DFT results

At the r²SCAN+rVV10 level, Ge8Te7Se in R3m shows an energy of formation of -0.05 eV/atom.

According to RPBE, the (001) face of GaPd2Mg2 in Immm (remark: on (001), next to Pd) has a barrier to splitting gaseous H2 in RPBE of 1.05 eV, a transition-state energy for splitting H2 in RPBE of 1.05 eV and an energy of H2's fragments side by side in RPBE of 0.49 eV.

According to r²SCAN, Nb3Ge2 in P4/mbm has a resistivity at 300 K of a square wire 8 nm wide in r2SCAN, with any correction for spin-orbit coupling of 64.9 μΩ cm, a Drude lifetime of the electrons at 300 K of 5.56 fs, a phonon-limited resistivity at 77 K by Ziman's formula in r2SCAN, with any correction for spin-orbit coupling of 10.15 μΩ cm, a plasma energy in r2SCAN of 3.71 eV, a rise of the phonon-limited resistivity with temperature at 300 K in r2SCAN, with any correction for spin-orbit coupling of 0.361 % per K and a ratio of the highest to the lowest resistivity by direction in r2SCAN, with any correction for spin-orbit coupling of 2.55.

At the r²SCAN level, the (331) face of Pt2Ba in Fd-3m shows a work function of 2.83 eV.

According to phonons alone in PBEsol, at 300 K, with spin-orbit coupling, Mo3Nb in Fm-3m has a phonon-limited resistivity at 300 K, with spin-orbit coupling of 5.76 μΩ cm and a mean free path of electrons at 300 K, with spin-orbit coupling of 13.9 nm.

According to HSE, Mg4Te3Se in P-4m2 has a net moment of 0.00 μB/atom.

According to r²SCAN+U, the (311) face of zinc cobaltite (ZnCo2O4) in Fd-3m (treated as non-magnetic) has a surface energy of 2.37 J/m2.

Experimentally, CaMgSiO4 (Pnma) has a formation enthalpy of -2250 kJ/mol (monticellite, 298 K). At the HSE level, calcium magnesium orthosilicate olivine shows an energy of formation of -3.07 eV/atom.

At the ensemble Monte Carlo (on r²SCAN's valleys corrected by HSE06) level, AlMg2CuTe4 in I-42m shows a drift velocity of electrons at 20 kV/cm of 0.952 10⁷ cm/s.

At the r²SCAN level, the (112) face of BeZnSe2 in P-4m2 shows a surface energy of 0.45 J/m2.

At the r²SCAN level, Co6Fe5Mn in Immm shows a density of 8.27 g/cm³, an energy above competing phases of -5 meV/atom, a cohesive energy of 4.81 eV/atom and a states at Fermi level of 0.18 per eV per atom.

At the r²SCAN+rVV10 level, the (010) face of ZnCd2S3 in Cc shows an ionization energy of 6.32 eV.

As measured, Ni2Si (Pnma) has a plasma energy of 2.4 eV (optical). According to r²SCAN, from the optical spectrum, hexagonal dinickel silicide has a plasma energy of the free electrons of 5.66 eV.

At the GGA-PBEsol level, AgBaO2 in P4/mmm (wavelength: 633, thickness: 10) shows a contrast of the reflectance between polarisations at 633 nm of 28 points, a mean absorption of a small sphere in water from 400 to 700 nm of 23.0 μm² per μm³, a mean absorption of a small sphere in water from 700 to 1350 nm of 16.1 μm² per μm³ and a mean ε2 of the transitions between bands from 800 to 2500 nm of 0.7.

According to r²SCAN, Al3ScN4 in Amm2 has a theoretical band gap of 3.39 eV.

According to r²SCAN, TiGeO3 in R-3 has a bulk modulus of 37 GPa.

According to self-consistent phonons (a learned potential corrected by r²SCAN+rVV10, on DFT's structure as the potential relaxed it when warm), InO in I4/mmm has a vibrational free energy at 600 K by SCPH in a potential corrected to r2SCAN of -88.6 meV per atom, a volume at 600 K by SCPH in a potential corrected to r2SCAN of 18.29 Å³ per atom and an anharmonicity σ at 600 K by SCPH in a potential corrected to r2SCAN+rVV10 of 0.317.

According to r²SCAN, the (001) face of Rh3NdH6 in Cm (remark: perhaps lowered by a distortion) has a surface energy of 0.77 J/m2.

According to vdW-DF-cx, tellurantimony (diantimony tritelluride) has an exfoliation energy of 25.3 meV/Å².

At the derived from AMSET without the carriers' screening of phonons (r²SCAN's bands fitted to HSE06's, with spin-orbit coupling), and from the phonons' Boltzmann equation (r²SCAN+rVV10) level, Sc2TeS2 in Immm shows a peak figure of merit with electrons at 600 K for the lattice scaled from 300 K of 0.173.

According to r²SCAN+U, RuCoSrO5 in C2/c has a volume of 12.9 Å³/atom.

At the r²SCAN level, Hf3B4 in Immm shows a volume of 11.6 Å³/atom.

According to r²SCAN+rVV10, Ag3KTeSe in P-1 has a net moment of 0.00 μB/atom.

According to r²SCAN with the coupling to phonons, TaV2C in Cmcm has a Sommerfeld coefficient γ in r2SCAN of 7.16 mJ/(mol K²).